Sr2ScNbO6 in P4/mmm by GGA-PBE (remark: without LO-TO splitting) -> maximum zone-center phonon frequency (no LO-TO splitting) 757 cm^-1